Computed values

We ran r2SCAN+rVV10 on La-substituted Pbca ZrO2 (antipolar orthorhombic), La/(all cations) = 6.25%, compensating O vacancy site fraction = 1.56% (epitaxially strained to the (111) plane of the polar phase at 0% biaxial strain, in its own lowest-energy orientation, single Zr30La2O63 SQS) (remark: not checked against measurements) and found that its energy relative to the polar orthorhombic Pca2_1 film is -6.6 meV per formula unit.
When Sc-substituted Pbca HfO2 (antipolar orthorhombic), Sc/(all cations) = 6.25%, compensating O vacancy site fraction = 1.56% (epitaxially strained to the (001) plane of the polar phase at +3% biaxial strain, in its own lowest-energy orientation, single Hf30Sc2O63 SQS) is calculated with r²SCAN (remark: not checked against measurements), the energy relative to the polar orthorhombic Pca2_1 film is -22.9 meV per formula unit.
We ran LDA on antipolar orthorhombic (Pbca) Hf0.5Zr0.5O2 (clamped to the polar phase's (011) plane at -1% biaxial strain, in its own lowest orientation, one quasi-random Hf16Zr16O64 cell) (remark: not checked against measurements) and found that its energy relative to the polar orthorhombic Pca2_1 film is -17.3 meV per formula unit.
We ran HSE06 on r2SCAN+rVV10 geometries on charge-compensated Sc-doped tetragonal ZrO2 (P42/nmc) with Sc on 12.5% of cation sites and vacancies on 3.12% of O sites (epitaxially strained to the (001) plane of the polar phase at +2% biaxial strain, in its own lowest-energy orientation, single Zr28Sc4O62 SQS) (remark: the same calculation in r2SCAN+rVV10 missed its lab check; the polar phase is strongly distorted; the tetragonal cell is distorted, and is tetragonal only on average) and found that its energy relative to the polar orthorhombic Pca2_1 film is -48.8 meV per formula unit.
When tetragonal (P42/nmc) ZrO2 with Ce on 12.5% of the cation sites (clamped to the polar phase's (001) plane at +2% biaxial strain, in its own lowest orientation, one quasi-random Zr28Ce4O64 cell) is calculated with HSE06 on r2SCAN+rVV10 geometries (remark: the same calculation in r2SCAN+rVV10 missed its lab check; the tetragonal cell is distorted, and is tetragonal only on average), the energy relative to the polar orthorhombic Pca2_1 film is -32.8 meV per formula unit.
We ran PBEsol on P21/c Hf0.5Zr0.5O2 with 12.5% of the cations replaced by Gd, charge-balanced by O vacancies at 3.12% site concentration (epitaxially strained to the (111) plane of the polar phase at +2% biaxial strain, in its own lowest-energy orientation, single Hf14Zr14Gd4O62 SQS) (remark: not checked against measurements; the polar phase is strongly distorted) and found that its energy relative to the polar orthorhombic Pca2_1 film is 6.4 meV per formula unit.
We ran HSE06 on r2SCAN+rVV10 geometries on antipolar orthorhombic (Pbca) HfO2 doped with 6.25 cat.% Sn (epitaxially strained to the (111) plane of the polar phase at +2% biaxial strain, in its own lowest-energy orientation, single Hf30Sn2O64 SQS) (remark: not checked against measurements) and found that its energy relative to the polar orthorhombic Pca2_1 film is 7.0 meV per formula unit.
We ran PBEsol on antipolar orthorhombic (Pbca) Hf0.5Zr0.5O2 doped with 6.25 cat.% Sn (epitaxially strained to the (111) plane of the polar phase at +2% biaxial strain, in its own lowest-energy orientation, single Hf15Zr15Sn2O64 SQS) (remark: not checked against measurements) and found that its energy relative to the polar orthorhombic Pca2_1 film is 2.9 meV per formula unit.
When Pca2₁ HfO2 with 6.25% Ca on cation sites, compensated by vacancies on 3.12% of O sites (epitaxially strained to the (001) plane of the polar phase at +2% biaxial strain, in its own lowest-energy orientation, single Hf30Ca2O62 SQS) is calculated with HSE06 on r2SCAN+rVV10 geometries (remark: not checked against measurements), the energy relative to the polar orthorhombic Pca2_1 film is -13.6 meV per formula unit.
When charge-compensated Ba-doped tetragonal Hf0.5Zr0.5O2 (P42/nmc) with Ba on 3.12% of cation sites and vacancies on 1.56% of O sites (epitaxially strained to the (001) plane of the polar phase at -3% biaxial strain, in its own lowest-energy orientation, single Zr16Hf15BaO63 SQS) is calculated with r2SCAN+rVV10 (remark: this method missed its lab check; the tetragonal cell is distorted, and is tetragonal only on average), the energy relative to the polar orthorhombic Pca2_1 film is 20.5 meV per formula unit.
We ran r2SCAN+rVV10 on Be-substituted Pbca Hf0.5Zr0.5O2 (antipolar orthorhombic), Be/(all cations) = 3.12%, compensating O vacancy site fraction = 1.56% (epitaxially strained to the (001) plane of the polar phase at 0% biaxial strain, in its own lowest-energy orientation, single Zr16Hf15BeO63 SQS) (remark: not checked against measurements) and found that its energy relative to the polar orthorhombic Pca2_1 film is -5.5 meV per formula unit.
We ran r2SCAN+rVV10 on non-polar orthorhombic (Pbcn) HfO2 with Al on 6.25% of the cation sites and Nb on 6.25% of the cation sites (clamped to the polar phase's (001) plane at -2% biaxial strain, in its own lowest orientation, one quasi-random Hf28Al2Nb2O64 cell) (remark: not checked against measurements) and found that its energy relative to the polar orthorhombic Pca2_1 film is -6.8 meV per formula unit.
When Pca2₁ Hf0.5Zr0.5O2 with 6.25% Sr on cation sites, compensated by vacancies on 3.12% of O sites (epitaxially strained to the (111) plane of the polar phase at -2% biaxial strain, in its own lowest-energy orientation, single Hf15Zr15Sr2O62 SQS) is calculated with HSE06 on r2SCAN+rVV10 geometries (remark: not checked against measurements), the energy relative to the polar orthorhombic Pca2_1 film is 0.0 meV per formula unit.
We ran r2SCAN+rVV10 on Ba-substituted Pbca Hf0.5Zr0.5O2 (antipolar orthorhombic), Ba/(all cations) = 6.25%, compensating O vacancy site fraction = 3.12% (epitaxially strained to the (001) plane of the polar phase at 0% biaxial strain, in its own lowest-energy orientation, single Hf15Zr15Ba2O62 SQS) (remark: not checked against measurements) and found that its energy relative to the polar orthorhombic Pca2_1 film is -24.8 meV per formula unit.
We ran LDA on Al/Ta co-substituted Hf0.5Zr0.5O2 (monoclinic, P21/c) with cation fractions of 6.25% and 6.25%, respectively (epitaxially strained to the (001) plane of the polar phase at -2% biaxial strain, in its own lowest-energy orientation, single Hf14Zr14Al2Ta2O64 SQS) (remark: not checked against measurements) and found that its energy relative to the polar orthorhombic Pca2_1 film is -39.0 meV per formula unit.
When tetragonal (P42/nmc) ZrO2 with Al on 12.5% of the cation sites and compensating vacancies on 3.12% of the O sites (clamped to the polar phase's (111) plane at +2% biaxial strain, in its own lowest orientation, one quasi-random Zr28Al4O62 cell) is calculated with r²SCAN (remark: the same calculation in r2SCAN+rVV10 missed its lab check; the polar phase is strongly distorted; the tetragonal cell is distorted, and is tetragonal only on average), the energy relative to the polar orthorhombic Pca2_1 film is -15.1 meV per formula unit.
When Hf0.5Zr0.5O2 in the tetragonal P42/nmc phase with 12.5% titanium substitution on the cation sublattice (epitaxially strained to the (111) plane of the polar phase at -2% biaxial strain, in its own lowest-energy orientation, single Hf14Zr14Ti4O64 SQS) is calculated with LDA (remark: the same calculation in r2SCAN+rVV10 missed its lab check; the tetragonal cell is distorted, and is tetragonal only on average), the energy relative to the polar orthorhombic Pca2_1 film is -1.2 meV per formula unit.
When Pca2₁ Hf0.5Zr0.5O2 with 6.25% Ca on cation sites, compensated by vacancies on 3.12% of O sites (epitaxially strained to the (111) plane of the polar phase at -2% biaxial strain, in its own lowest-energy orientation, single Hf15Zr15Ca2O62 SQS) is calculated with PBEsol (remark: not checked against measurements), the energy relative to the polar orthorhombic Pca2_1 film is 0.0 meV per formula unit.
When Ti-doped polar orthorhombic ZrO2 (Pca2₁) with Ti on 12.5% of cation sites (epitaxially strained to the (001) plane of the polar phase at +2% biaxial strain, in its own lowest-energy orientation, single Zr28Ti4O64 SQS) is calculated with r2SCAN+rVV10 (remark: not checked against measurements), the energy relative to the polar orthorhombic Pca2_1 film is -11.6 meV per formula unit.
We ran r2SCAN+rVV10 on antipolar orthorhombic (Pbca) ZrO2 with Ce on 6.25% of the cation sites (clamped to the polar phase's (001) plane at +2% biaxial strain, in its own lowest orientation, one quasi-random Zr30Ce2O64 cell) (remark: not checked against measurements) and found that its energy relative to the polar orthorhombic Pca2_1 film is -14.3 meV per formula unit.
When polar orthorhombic (Pca21) ZrO2 with Mg on 6.25% of the cation sites and compensating vacancies on 3.12% of the O sites (clamped to the polar phase's (001) plane at 0% biaxial strain, in its own lowest orientation, one quasi-random Zr30Mg2O62 cell) is calculated with HSE06 on r2SCAN+rVV10 geometries (remark: not checked against measurements; the polar phase is strongly distorted; the best-oriented polar phase is strongly distorted), the energy relative to the polar orthorhombic Pca2_1 film is -2.7 meV per formula unit.
When P21/c ZrO2 with 6.25% of the cations replaced by In, charge-balanced by O vacancies at 1.56% site concentration (epitaxially strained to the (001) plane of the polar phase at 0% biaxial strain, in its own lowest-energy orientation, single Zr30In2O63 SQS) is calculated with r²SCAN (remark: not checked against measurements), the energy relative to the polar orthorhombic Pca2_1 film is -40.7 meV per formula unit.
We ran r2SCAN+rVV10 on charge-compensated Be-doped tetragonal ZrO2 (P42/nmc) with Be on 3.12% of cation sites and vacancies on 1.56% of O sites (epitaxially strained to the (111) plane of the polar phase at 0% biaxial strain, in its own lowest-energy orientation, single Zr31BeO63 SQS) (remark: this method missed its lab check) and found that its energy relative to the polar orthorhombic Pca2_1 film is -5.6 meV per formula unit.